Cs2NaMnH6 (P-3m1), (11-20) surface, 9.3 Å film; r2SCAN+rVV10; EA 1.51 eV
ordered Mg₀.₅Cd₀.₅S (Pmmn, No. 59), As substituting for S (As_S) (next to 4 Cd and 2 Mg), 1 of 16 replaced; LDA; calculated largest gap near EF 0.481 eV; calculated E_LUMO − E_HOMO 0.000 eV
ordered AlAs₀.₅Sb₀.₅ (P3m1, No. 156); HSE06; calculated largest gap near EF 1.173 eV; calculated E_LUMO − E_HOMO 1.173 eV
Na₂Tl₃Br₅, thin film exposing the (100) face, ~13 Å thick, indexed on the ordered crystal's axes; HSE12+SOC; valence band maximum below the vacuum level 6.24 eV
Ca₂Ti₂SO₅ (Fmm2, No. 42); MACE-MPA-0 (machine-learned potential); formation energy per atom -3.00 eV atom⁻¹
Pd₂AgZn (P4/mmm, No. 123), neutral Ag-on-Pd antisite defect (Ag_Pd), relative to the pure elements, supercell of 32 atoms; PBEsol; defect formation enthalpy ΔHf 0.47 eV
Sn3Ge4Se2Te5 (Cm), Sb substituting for Ge (site 1 of 4), 6.25% Sb; vdW-DF-cx; calculated E_LUMO − E_HOMO 0.000 eV
FeAuZn (P4/nmm, No. 129), Mo substituting for Fe (Mo_Fe), 1 of 8 replaced; vdW-DF-cx (remark: doubtful); electronic density of states near the Fermi level (within about 0.4 eV) 0.629 states/eV per atom; degree of spin polarisation around EF -16.23 %; net spin magnetization integrated over the cell 14.14 μB; largest atomic spin magnetic moment 2.336 μB